compound & space group & functional & calculated density [g/cm3] & E_hull (compound itself excluded from the hull) [meV atom⁻¹] & total DOS at the Fermi energy [per eV per atom] \\
\hline
CdCaGe & P6̄2m & rev-vdW-DF2 & 5.46 & -54 & 0.11 \\